the reaction Ru(MeCp)* → Ru(cyclo[C(CH2)CHCHCHCH])* + H* on Ru(0001) | optB88-vdW//rev-vdW-DF2 (remark: this method puts whole depositions too far uphill) | reaction energy (each species adsorbed separately) 0.14 eV